LiSc2O3 (Cmmm), (010) surface
functional: r2SCAN+rVV10
work function: 1.3 eV

(0 4 1) LaNi4Si surface (No. 65), without spin polarization
functional: r2SCAN
work function: 3.6 eV

(2 2 1) O-phase Ti2NbAl surface
functional: r2SCAN
work function: 4.3 eV

(01-11) MoCr7 surface (No. 166)
functional: r2SCAN
work function: 3.9 eV

(1 3 1) Ti3Zn2Ga surface (No. 65)
functional: r2SCAN
work function: 4.4 eV

(1 1 0) A15 Ti3Ir surface
functional: r2SCAN
work function: 3.3 eV

MoGa2 (Fddd), (001) surface
functional: r2SCAN
work function: 4.3 eV

Cu3As (Pm-3m), (111) surface
functional: r2SCAN
work function: 4.7 eV

(1 2 0) SrAu3In3 surface (No. 59)
functional: r2SCAN
work function: 3.9 eV

(1 0 2) Ni5B3 surface (No. 140), without spin polarization
functional: r2SCAN
work function: 5.1 eV

Ho2In (P63/mmc), (21-30) surface
functional: r2SCAN
work function: 3.5 eV

(1 0 0) Ho5Os2Te2 surface (No. 64)
functional: r2SCAN
work function: 3.8 eV

(1 1 2) RhCu3 surface (No. 139)
functional: r2SCAN
work function: 4.9 eV

(1 0 3) SrIr2Ge2 surface (No. 139)
functional: LDA
work function: 4.2 eV

SmNbN2 (Pnma), (111) surface
functional: r2SCAN
work function: 3.1 eV

La2Sc2Ge2O (I4/mmm), (001) surface
functional: r2SCAN+rVV10
work function: 2.3 eV